Computed values

Formula & Space group & Theory & Result \\
\hline
HfTiRh & P4/nmm, tetragonal & r²SCAN & mean Hf Bader volume 16.1 Å3; mean Ti Bader volume 12.3 Å3; mean Rh Bader volume 21.6 Å3 \\
LaNi6Cu6 & Immm, orthorhombic & r²SCAN & mean La Bader volume 18.8 Å3; mean Ni Bader volume 12.1 Å3; mean Cu Bader volume 12.1 Å3 \\
La2C2S & C2/c, monoclinic & r²SCAN & mean La Bader volume 21.7 Å3; mean C Bader volume 15.6 Å3; mean S Bader volume 29.5 Å3 \\
Hf2ZnN & R-3m, rhombohedral & r²SCAN & mean Hf Bader volume 14.0 Å3; mean Zn Bader volume 21.6 Å3; mean N Bader volume 11.8 Å3 \\
GeS & P2_12_12_1, orthorhombic & r²SCAN & mean Ge Bader volume 20.5 Å3; mean S Bader volume 25.9 Å3 \\
Hf6Fe5Zn & Immm, orthorhombic & r²SCAN & mean Hf Bader volume 14.3 Å3; mean Fe Bader volume 17.6 Å3; mean Zn Bader volume 16.9 Å3 \\
Sc3Nb2WC6 & C2/m & r²SCAN & mean Sc Bader volume 8.9 Å3; mean Nb Bader volume 10.8 Å3; mean W Bader volume 11.6 Å3; mean C Bader volume 13.1 Å3 \\
YNi2P2 & I4/mmm, tetragonal & r²SCAN & mean Y Bader volume 13.8 Å3; mean Ni Bader volume 11.5 Å3; mean P Bader volume 16.4 Å3 \\
La3Mg3IrPt2 & P-62m & r²SCAN & mean La Bader volume 23.1 Å3; mean Mg Bader volume 7.9 Å3; mean Ir Bader volume 44.5 Å3; mean Pt Bader volume 36.1 Å3 \\
CuAu-ordered InAlAs2 & P-4m2, tetragonal & r2SCAN+rVV10 & mean In Bader volume 22.6 Å3; mean Al Bader volume 7.7 Å3; mean As Bader volume 35.3 Å3 \\
Sc4Co2CuGa & R-3m & r²SCAN & mean Sc Bader volume 11.3 Å3; mean Co Bader volume 21.9 Å3; mean Cu Bader volume 21.7 Å3; mean Ga Bader volume 23.9 Å3 \\
CsLiPaTe3 & P2_1/m, monoclinic & r2SCAN+rVV10 & mean Cs Bader volume 40.2 Å3; mean Li Bader volume 3.9 Å3; mean Pa Bader volume 23.6 Å3; mean Te Bader volume 51.7 Å3 \\
Fe2Al4Si5O18 & Cccm & r2SCAN+U & mean Fe Bader volume 10.6 Å3; mean Al Bader volume 3.5 Å3; mean Si Bader volume 2.7 Å3; mean O Bader volume 17.2 Å3 \\
Sr4AgAu2 & Cm, monoclinic & r²SCAN & mean Sr Bader volume 25.7 Å3; mean Ag Bader volume 46.1 Å3; mean Au Bader volume 45.3 Å3 \\
Sr3Al3Ge2 & Cmcm, orthorhombic & r²SCAN & mean Sr Bader volume 21.4 Å3; mean Al Bader volume 23.7 Å3; mean Ge Bader volume 39.3 Å3 \\
LiCo2Ge & Fm-3m, cubic & r²SCAN & mean Li Bader volume 2.6 Å3; mean Co Bader volume 13.0 Å3; mean Ge Bader volume 14.5 Å3 \\